Calculated properties

MgZn2O3 (Cmc21), Cmc21 order with 44% unlike pairs by rigid-ion Morse (force field) => energy relative to the Cmc21 order with 56% unlike pairs 0.209 meV/atom